DFT results

| Formula | Symmetry | Case | Theory | Formation energy [eV] |
|---|---|---|---|---|
| Zn3CuRh4 | I4/mmm | neutral Zn-site vacancy (site 2 of 2), 32-atom cell, from the pure elements | PET-OMAD-S (machine-learned potential) | 2.76 |